First-principles data

r2SCAN predicts that LaIn2Sn2 (Cmcm) has a maximum ρλ over the transport axes of 15.6 ×10⁻¹⁶ Ω m².
r2SCAN gives Y2Cu2SnGe (P3m1) a maximum ρλ over the transport axes of 152 ×10⁻¹⁶ Ω m².
r2SCAN gives Sr2PdAu4Sn3 (P-4m2) a maximum ρλ over the transport axes of 30.8 ×10⁻¹⁶ Ω m².
r2SCAN gives TiMo15 (Cmmm) a maximum ρλ over the transport axes of 8.42 ×10⁻¹⁶ Ω m².
r2SCAN predicts that Sc2Au2Zn15 (R-3m) has a maximum ρλ over the transport axes of 19.0 ×10⁻¹⁶ Ω m².
r2SCAN predicts that Ni4IrPd3 (I4/mmm) has a maximum ρλ over the transport axes of 11.4 ×10⁻¹⁶ Ω m² and a spin polarization of the current of 44 %.
r2SCAN gives Mg2Ir2In (Immm) a maximum ρλ over the transport axes of 39.1 ×10⁻¹⁶ Ω m².
r2SCAN gives Y4Pd2Ga5 (P2/m) a maximum ρλ over the transport axes of 25.5 ×10⁻¹⁶ Ω m².
r2SCAN gives ZrZn3 (P63/mmc) a maximum ρλ over the transport axes of 16.0 ×10⁻¹⁶ Ω m².
r2SCAN predicts that Ni3ZnB (P63/mmc) has a maximum ρλ over the transport axes of 12.8 ×10⁻¹⁶ Ω m².
r2SCAN predicts that LaMg4Ag2 (P42/mnm) has a maximum ρλ over the transport axes of 25.1 ×10⁻¹⁶ Ω m².
r2SCAN+rVV10 gives La2SeS (R-3m) a maximum ρλ over the transport axes of 30.3 ×10⁻¹⁶ Ω m².
r2SCAN gives Sc6Rh2Ag (Immm) a maximum ρλ over the transport axes of 39.3 ×10⁻¹⁶ Ω m².
r2SCAN gives Pd6InTe2 (P-62m) a maximum ρλ over the transport axes of 25.9 ×10⁻¹⁶ Ω m².
r2SCAN predicts that HfTa2Al2 (P4/mbm) has a maximum ρλ over the transport axes of 38.4 ×10⁻¹⁶ Ω m².
r2SCAN gives CaPdP (P-6m2) a maximum ρλ over the transport axes of 530 ×10⁻¹⁶ Ω m².
r2SCAN predicts that ScRh4In3 (I4/mmm) has a maximum ρλ over the transport axes of 31.7 ×10⁻¹⁶ Ω m².
r2SCAN gives Pd3Ga (P4/mbm) a maximum ρλ over the transport axes of 14.1 ×10⁻¹⁶ Ω m².
r2SCAN predicts that MgMn6Si6 (P6/mmm) has a maximum ρλ over the transport axes of 36.7 ×10⁻¹⁶ Ω m².
r2SCAN predicts that Cu8O8(NO3) (Fmm2) has a maximum ρλ over the transport axes of 141 ×10⁻¹⁶ Ω m² and a spin polarization of the current of 100 %.
r2SCAN predicts that Ta2RuAu (I4/mmm) has a maximum ρλ over the transport axes of 8.94 ×10⁻¹⁶ Ω m².
r2SCAN predicts that Sc6SeS3 (P21/m) has a maximum ρλ over the transport axes of 52.1 ×10⁻¹⁶ Ω m² and a spin polarization of the current of 7 %.
r2SCAN gives NaPtPb2 (Cmcm) a maximum ρλ over the transport axes of 24.0 ×10⁻¹⁶ Ω m².
r2SCAN gives Sc3FeC3 (Cmcm) a maximum ρλ over the transport axes of 51.9 ×10⁻¹⁶ Ω m².